RPA+rSE@PBEsol//r²SCAN+rVV10 run on SiH4/Si(111):H, with each top-layer Si bonded to a single H, coverage 0.87 per nm², intact (remark: not checked against measurements) finished: E_ads (negative for stable adsorption) = -0.13 eV